First-principles data

At the the study of adsorption in HSE06+D4 (starting from r2SCAN's structures) level, the (0 0 1) surface plane of orthorhombic TiCaO3 shows a CO adsorption energy (HSE06+D4) of -0.36 eV.
At the the study of adsorption in HSE06+D4 (starting from r2SCAN+rVV10's structures) level, the (0 1 0) surface plane of monoclinic Hg2MgTe3 in Cc, No. 9 shows a CO adsorption energy (HSE06+D4) of -0.51 eV.
At the the study of adsorption in HSE06+D4 (starting from r2SCAN's structures) level, the (100) surface of luzonite-type InGa3P4 in P-43m shows a CO adsorption energy (HSE06+D4) of -0.27 eV.
According to the study of adsorption in HSE06+D4 (starting from r2SCAN+rVV10's structures), the (10-12) surface of Y2ScN3 in P-3m1 has a CO adsorption energy (HSE06+D4) of -1.66 eV.